| formula | space group | experiment | method | result |
|---|---|---|---|---|
| Cs2Te3 | Cmc21 | - | r²SCAN+rVV10 | ρ 4.83 g/cm^3; ΔE vs. competing phases -15 meV per atom; atomization energy per atom 2.74 eV/atom |
| ThBi | Fm$\bar{3}$m, cubic | - | r²SCAN+rVV10 | ρ 10.85 g/cm^3; ΔE vs. competing phases 17 meV per atom; atomization energy per atom 5.19 eV/atom; density of states at the Fermi level 0.80 per eV per atom |
| BaPt2P2 | I4/mmm | - | PBEsol | ρ 9.57 g/cm^3; density of states at the Fermi level 0.69 per eV per atom |
| rhombohedral BiI$_{3}$ | - | density 5.778 g/cm³ (293 K), cohesive energy 1.62 eV per atom (heats of formation) | r²SCAN+rVV10 | ρ 5.66 g/cm^3; ΔE vs. competing phases -145 meV per atom; atomization energy per atom 2.21 eV/atom |
| MgHfF$_{6}$ | R$\bar{3}$, rhombohedral | - | r²SCAN+rVV10 | ρ 4.86 g/cm^3; ΔE vs. competing phases 12 meV per atom; atomization energy per atom 5.74 eV/atom |
| Ac2C2I | P3121 | - | PBEsol | ρ 7.97 g/cm^3; density of states at the Fermi level 0.39 per eV per atom |
| CsSrBr$_{3}$ | Pnma, orthorhombic | - | r2SCAN | ρ 3.72 g/cm^3; ΔE vs. competing phases -1 meV per atom; atomization energy per atom 3.59 eV/atom |
| NaSnI$_{3}$ | Cm, monoclinic | - | r²SCAN+rVV10 | ρ 4.53 g/cm^3; atomization energy per atom 2.67 eV/atom |
| HfTi$_{2}$InB$_{2}$ | R3m, rhombohedral | - | PBE | ρ 7.73 g/cm^3; ΔE vs. competing phases 52 meV per atom; atomization energy per atom 5.86 eV/atom; density of states at the Fermi level 0.53 per eV per atom |
| CdIn2SiP4 | I-42m | - | r2SCAN | ρ 4.37 g/cm^3; ΔE vs. competing phases 5 meV per atom; atomization energy per atom 3.34 eV/atom |
| LaSb2Te | Cmcm | - | r²SCAN+rVV10 | ρ 6.72 g/cm^3; atomization energy per atom 4.00 eV/atom; density of states at the Fermi level 0.306 per eV per atom |
| LiBeGe | F$\bar{4}$3m, cubic | - | r2SCAN | ρ 3.55 g/cm^3; ΔE vs. competing phases 169 meV per atom; atomization energy per atom 3.12 eV/atom; density of states at the Fermi level 0.32 per eV per atom |
| K$_{2}$NaB$_{3}$O$_{6}$ | C2/c, monoclinic | - | r2SCAN | ρ 2.44 g/cm^3; atomization energy per atom 5.64 eV/atom |
| IrGa$_{3}$ | P4$_{2}$/mnm, tetragonal | - | r2SCAN | ρ 9.49 g/cm^3; ΔE vs. competing phases 31 meV per atom; atomization energy per atom 4.29 eV/atom |
| cubic K$_{3}$Bi | - | K3Bi (hexagonal, P63/mmc): density 2.98 g/cm³ (calculated density) | r2SCAN | ρ 3.39 g/cm^3; ΔE vs. competing phases 14 meV per atom |
| Zn(SeCN)$_{2}$ | P2$_{1}$2$_{1}$2$_{1}$, orthorhombic | - | r2SCAN | ρ 2.86 g/cm^3; ΔE vs. competing phases 374 meV per atom; atomization energy per atom 4.34 eV/atom |